Task: estimate the r²SCAN+rVV10 result for Si2H6 adsorbed on clean silicon (100) surface with p(2×2) ordering of buckled dimers (supercell area of 1.18 nm²).
Answer: shortest adsorbate–surface H–Si distance (H of the adsorbate, Si of the surface) 1.79 Å and largest relative Si–H bond length change (elongation) in the adsorbed molecule 5 %

Task: estimate the r2SCAN result for carbon substituting for oxygen near the interface of amorphous SiO2 on amorphous InGaZnO4, model 2 (at a depth of 4.0 Å in amorphous InGaZnO4 from interface 1) (remark: one site in one model; a metastable level in HSE06; the glass itself may hold the carrier; includes a wider rearrangement of the stack; an unsure charge correction; the same calculation in HSE06 missed its lab check).
Answer: +3/+2 trap level above the valence band edge of amorphous InGaZnO4 0.93 eV

Task: estimate the PBEsol on r²SCAN+rVV10 geometries result for a free-standing Hf0.5Zr0.5O2 slab (parent phase: monoclinic P21/c, orientation: (-111), cation layers: 5) (layered Hf/Zr ordering, 1 adsorbed H2O per face, 44 Å² surface cell) (remark: not checked against measurements; sensitive to the arrangement of H).
Answer: absolute difference in E_vac between the top and bottom surfaces 0.54 eV

Q: What does scalar-relativistic r²SCAN give for an isolated pair of neutral Mg and Sb atoms (lowest electronic state found, positive if the Sb end is positive)?
A: The dipole moment with the atoms 1.2 Å apart is -1.78 D, the dipole moment with the atoms 1.3 Å apart is -2.08 D, the dipole moment with the atoms 1.4 Å apart is -2.42 D, the dipole moment with the atoms 1.5 Å apart is -2.81 D, the dipole moment with the atoms 1.6 Å apart is -2.41 D and the dipole moment with the atoms 1.8 Å apart is -3.30 D.

Task: estimate the transition-state theory on HSE06-D3(BJ)//r²SCAN+rVV10 result for the reaction [CH3O3S]* + MoO2Cl2 → Cl* + [CH3O3S]MoO2Cl at a full inhibitor layer of methanesulfonic acid (bound by MeSO3H + NH2* → CH3SO3* + NH3; 3.4 per nm²) on a-Si3N4 with 4.3 NH2/nm² and 4.3 NH/nm² (supercell area 1.16 nm², p_gas = 10 Pa) (remark: not checked against measurements; from a constrained structure, not a true saddle; its edge-sharing tetrahedra may be unusually reactive; one patch of a glass that a learned potential made; the slab has a lower form; with estimated vibrations).
Answer: log10 of the net rate per site in s⁻¹ at 250 °C, ignoring competing reactions -15.9, log10 of the net rate per site in s⁻¹ at 400 °C, ignoring competing reactions -12.5 and log10 of the net rate per site in s⁻¹ at 550 °C, ignoring competing reactions -10.3

Task: estimate the scalar-relativistic r²SCAN result for the Tc–Te pair (neutral atoms, isolated) (lowest electronic state found, positive when Te carries the partial positive charge).
Answer: dipole moment with the atoms 0.35 Å apart -2.77 D, dipole moment with the atoms 0.4 Å apart -3.08 D, dipole moment with the atoms 0.45 Å apart -2.95 D, dipole moment with the atoms 0.5 Å apart -3.94 D, dipole moment with the atoms 0.6 Å apart -0.14 D and dipole moment with the atoms 0.7 Å apart 1.81 D

Task: estimate the CCSD(T)//ωB97X-D3(BJ) result for electron-impact dissociative attachment of RuH4 gas forming RuH3 and H⁻ (remark: not checked against measurements).
Answer: thermochemical threshold Eth(0 K) 2.26 eV

Q: What does PBE0-D3(BJ)//ωB97X-D3(BJ) give for gaseous NiCl(NH2) (name: amidochloronickel) (remark: not checked against measurements; a ground state's spin is unsure)?
A: The IP_ad is 9.41 eV.

Task: estimate the LDA result for polar orthorhombic (Pca21) ZrO2 with Si on 6.25% of the cation sites and uncompensated vacancies on 1.56% of the O sites (stress-free, one quasi-random Zr30Si2O63 cell, uniform polarization reversal with the polar and spacer layers swapping roles) (remark: not checked against measurements).
Answer: ferroelectric switching barrier 33.9 meV per formula unit, energy of the switched state relative to the initial state, with the dopant sites unchanged 26.0 meV per formula unit and half the switched polarization along c 45.8 μC cm⁻²

Task: estimate the r2SCAN result for cleavage through a sheet of Pb on Al sites in the (111) plane of Al (Fm-3m) (3.63 Pb per nm² or 1 per 4 primitive cells of the plane, neutral cell, cut between atomic planes 2.30 Å apart).
Answer: rigid decohesion energy at an opening of 0.25 Å 0.096 J/m^2, rigid decohesion energy at an opening of 0.45 Å 0.250 J/m^2, rigid decohesion energy at an opening of 0.65 Å 0.411 J/m^2, rigid decohesion energy at an opening of 0.9 Å 0.591 J/m^2, rigid decohesion energy at an opening of 1.4 Å 0.864 J/m^2 and rigid decohesion energy at an opening of 2.2 Å 1.108 J/m^2

Q: What does TASK on r²SCAN geometries give for β-Ga2O3 (C2/m) with substitutional Se_O at a concentration of 1.6×10²¹ cm⁻³ (2.78% of O sites) (periodic array of neutral dopants, site beside 3 Ga (1 of them tetrahedral), at the undoped r2SCAN lattice, no spin-orbit coupling) (remark: not checked against measurements)?
A: The impurity scattering potential for electrons (rms matrix element times cell volume) at q = 0.67 Å⁻¹ and 1.21 eV from the conduction band edge is 28 eV Å³.

Q: What does DD-PBE0 give for O at an interstitial site in amorphous Ga-Zn oxide (Ga:Zn = 1:2 at. ratio) (site forming a peroxide in charge state 0, one O bonded to Ga (1.89 Å) and Zn (1.98 Å), the other to two Zn (1.96 and 1.98 Å), Fermi level at the CBM, relative to ½O2) (remark: a learned potential made the glass; not checked against measurements, and a related check on crystals missed; one site in one model)?
A: The defect formation energy, q = 0 is 0.72 eV and the defect formation energy, q = -2 is -2.91 eV.

Q: What does r²SCAN+rVV10 give for gallium-doped Hf0.5Zr0.5O2 in the polar Pca2_1 phase, Ga on 6.25% of cation sites with compensating V_O on 1.56% of O sites (film orientation (001), -1% biaxial strain, Hf15Zr15Ga2O63 simulation cell, one quasi-random structure) (remark: not checked against measurements)?
A: The calculated VBM–CBM gap (counting any defect levels) is 4.08 eV.

Q: What does HSE06 give for H at an interstitial site in rutile germania (lowest-energy structure taken separately for each charge) (remark: not checked against measurements)?
A: The ΔEf (q = +1, EF = E_VBM) at a hydrostatic volume change ΔV/V0 = -1.5% is 70 meV, the ΔEf (q = +1, EF = E_VBM) at a hydrostatic volume change ΔV/V0 = +1.5% is -71 meV, the formation enthalpy change of the defect in charge state +1 with -2% equibiaxial strain in the (001) plane, Fermi energy at the valence-band edge is 126 meV, the formation enthalpy change of the defect in charge state +1 with +2% equibiaxial strain in the (001) plane, Fermi energy at the valence-band edge is -162 meV, the formation energy at -1% strain under [100] uniaxial stress relative to the unstrained crystal, charge state +1, energetically most favourable orientation, Fermi level at the valence band maximum is -28 meV and the formation energy at +1% strain under [100] uniaxial stress relative to the unstrained crystal, charge state +1, energetically most favourable orientation, Fermi level at the valence band maximum is -65 meV.

Q: What does optB88-vdW//rev-vdW-DF2 give for the bond-breaking step that turns adsorbed CH3F into adsorbed CH3 plus fluorine adatom on Co/Si-terminated CoSi(100) (remark: the same calculation in rev-vdW-DF2 missed its lab check)?
A: The activation barrier relative to the adsorbed reactant is 0.98 eV and the apparent activation energy relative to the gas-phase reactant is 0.58 eV.

Q: What does RPBE + transition-state theory with r²SCAN vibrations give for a Hf vacancy defect in hafnium monosilicide (Pnma) (remark: the same calculation in r2SCAN missed its lab check on diffusion in compounds; a lower path may exist)?
A: The lg D of the migrating defect in the [001] direction (c axis), D in cm² s⁻¹, 300 °C is -33.9.